crystal; symmetry; case; theory; remark; vertical emission energy for recombination of a valence band hole with the defect in charge state -2 [eV]
monoclinic HfO2; P21/c; interstitial Ni, net spin 1 μB at charge -1 and 0 μB at charge -2; r²SCAN; "one charge is never the lowest (negative U); the host also self-traps holes; such energies were too low in their lab check"; 2.50